Simulation summary

Compound  Space group  Case  Method  Remark  Maximum zone-center phonon frequency (no LO-TO splitting) [cm^-1]
tetragonal AlGa2BP4  P-42m, #111  keeping the Ga2AlBAs4 lattice  HSE  without LO-TO splitting  507
LaRuSn3  I4mm  -  GGA-PBEsol  without LO-TO splitting  254
Sc3AsS2Se4  Cm  +2.25% uniaxial strain along [010]  HSE06+D3(BJ)  without LO-TO splitting  339
trigonal PtSSe  P-3m1, #164  -  HSE06+D3(BJ)  doubtful: it relaxed to a cell whose proportions differ from the given one's by over 8%; without LO-TO splitting  350
trigonal HgSnS2  P3m1, #156  -  PET-OMAD-S (machine-learned potential)  doubtful: it relaxed to a cell whose proportions differ from the given one's by over 8%; without LO-TO splitting  341
Al3As2Sb  P3m1  +2% biaxial strain in the (0001) plane  GGA-PBEsol  without LO-TO splitting  359
monoclinic ordered In0.75Ga0.25As0.75Sb0.25  Pm, #6  +1.5% strain along [001], no Poisson relaxation  SOGGA11  without LO-TO splitting  237
monoclinic TeBr3  Cm, #8  -  optB88-vdW  without LO-TO splitting  212
Sb3Se2  R-3m  -3.6% biaxial strain in the (0001) plane  GGA-PBEsol  without LO-TO splitting  186
cubic CoV  Pm-3m, #221  -  HSE  without LO-TO splitting  263
tetragonal WTaGeSi3  P4mm, #99  -  PET-MAD-S 1.6 (machine-learned potential)  without LO-TO splitting  362
InAl3SbAs3  P3m1  +1.5% biaxial strain in the (10-10) plane  GGA-PBEsol  without LO-TO splitting  355